Calculated properties

a mean-field microkinetic model on optB88-vdW//rev-vdW-DF2 (worse than guessing on published processes) gives the Ir(C2H4)2(acac)/purge/HCOOH/purge cycle for thermal ALD of Ir on Ir(111) (doses: 10 Pa for 2 s then 100 Pa for 10 s, with 5 s purges, acac: acetylacetonate) (remark: this model missed its lab check; the model has no sink for the precursor's carbon, so any that stays limits growth; no sign that the precursor is stable) an upper temperature limit of the ALD window (scanned from 50 to 400 °C) of 350 °C.
a mean-field microkinetic model on r2SCAN+rVV10//rev-vdW-DF2 (worse than guessing on published processes) predicts that Rh(acac)3-based thermal ALD of rhodium on rhodium (211) with NH3 as the reactant gas (doses: 10 Pa for 2 s then 100 Pa for 10 s, with 5 s purges, acac: acetylacetonate) (remark: this model missed its lab check; every site acts as a step edge in the model; the model has no sink for the precursor's carbon, so any that stays limits growth; no sign that the precursor is stable; saturation is unsure, as dense layers rebuild the surface; the slab's lower magnetic state isn't used) has an upper temperature limit of the ALD window (scanned from 50 to 400 °C) of 400 °C.
a mean-field microkinetic model on r2SCAN+rVV10//rev-vdW-DF2 (worse than guessing on published processes) predicts that Mo growth on Mo(321) by thermal ALD with CpMo(η³-allyl)(CO)2 as the precursor and O2 followed by H2 as co-reactants (doses: 10 Pa for 2 s then 100 Pa for 10 s then 100 Pa for 10 s, with 5 s purges) (remark: this model missed its lab check; every site acts as a step edge in the model; the precursor already loosens a ligand as it lands; the model has no sink for the precursor's carbon, so any that stays limits growth; no sign that the precursor is stable; saturation is unsure, as dense layers rebuild the surface) has an upper temperature limit of the ALD window (scanned from 50 to 400 °C) of 400 °C.
a mean-field microkinetic model on r2SCAN+rVV10//rev-vdW-DF2 (worse than guessing on published processes) gives the RuCp2–O3–H2 thermal Ru ALD process on Ru(10-15) (doses: 10 Pa for 2 s then 100 Pa for 10 s then 100 Pa for 10 s, with 5 s purges) (remark: this model missed its lab check; every site acts as a step edge in the model; the precursor already loosens a ligand as it lands; the model has no sink for the precursor's carbon, so any that stays limits growth; no sign that the precursor is stable) an upper temperature limit of the ALD window (scanned from 50 to 400 °C) of 400 °C.